First-principles data

crystal & symmetry & theory & shear modulus G [GPa] & Young's modulus (Y) [GPa] & Poisson's ratio ν & volumetric mass density [g/cc] & B [GPa] & universal anisotropy & measured \\
\hline
Pb2O3 & Pnma & r²SCAN & 46.9 & 125 & 0.33 & 10.2 & 126 & 0.14 & Pb2O3 (monoclinic, P21/c): density 10.05 g/cm³ \\